DFT results

formula  theory  remark  log10 of the rate constant of the forward reaction in s⁻¹ at 200 °C  log10 of the rate constant of the forward reaction in s⁻¹ at 300 °C  log10 of the rate constant of the forward reaction in s⁻¹ at 400 °C  log10 of the reverse rate constant in s⁻¹ at 300 °C, per site at unit coverages
SiClCH3(ads) → SiCH3(ads) + Cl(ads) on the Ru(0001) surface  harmonic transition-state theory on r²SCAN+rVV10//rev-vdW-DF2  the same calculation in rev-vdW-DF2 missed its lab check on barriers  12.3  12.3  12.3  4.9